Calculated properties

Within r2SCAN, tin substituted for silicon at the (011) twin boundary in MnP-structured NiSi (3.01 solute atoms per nm²) is found to have a smallest distance between an tin atom and any nickel atom of 2.46 angstrom, a smallest distance between an tin atom and any silicon atom of 2.83 angstrom, a tin solute charge by Bader partitioning of 0.61 e and a normal expansion relative to the clean grain boundary of 0.29 angstrom.